Computed values

CaSi2 (P4132); PBEsol; B0: 67 GPa
In₂AlP₂As (P3m1, no. 156); r²SCAN; C33: 140.9 GPa; C44: 32.61 GPa; ν_VRH: 0.277; empirical Vickers hardness estimate: 5.612 GPa; polycrystalline P-wave velocity: 5.227 km/s; transverse sound velocity vt of the polycrystalline aggregate: 2.905 km/s
Hf2TiNbN4 (Pmn21), -2% biaxial strain in the (001) plane; rSCAN; average volume per atom: 10.5 Å^3/atom
ordered ZnSe₀.₅Te₀.₅, sheet; PBEsol; work function φ: 4.68 eV
VMo2N3 (P-6m2); MACE-MPA-0 (machine-learned potential); lowest ω_opt(Γ) (< 0 if imaginary): 74.87 1/cm
CsBaClBr₂ (P4/mmm, no. 123); LAK (remark: doubtful); orientationally averaged effective hole mass (harmonic average): 2.277 m₀
ordered In₀.₂₅Al₀.₇₅As (Amm2, no. 38), -1.5% biaxial strain in the (010) plane, other dimensions held; SevenNet-l3i5+D3(BJ) (machine-learned potential); energy relative to the unstrained structure: 5.338 meV atom⁻¹; mean biaxial stress (tension positive): -2.426 GPa
ordered Sn₀.₂₅Ge₀.₇₅Se (Cm, no. 8); SevenNet-l3i5 (machine-learned potential); average volume per atom: 25.3 Å^3/atom